Simulation summary

According to r²SCAN on r²SCAN+rVV10 geometries, a surface Mo atom (bonded to H and 10 Mo, and to Ta of the adsorbate; 0.1 Å above the adsorbate-free surface's top heavy atom) beside intact adsorbed Ta(NMe2)5 on Mo(110) (clean surface) (surface coverage 0.89 nm⁻²) (remark: partly dissociated, with a bond stretched by over 18%; at best metastable, as a reacted form is lower) has a Bader charge of Mo (ground state) of 0.02 e and a Bader charge of Mo (with the core hole, counting its charge) of -0.42 e.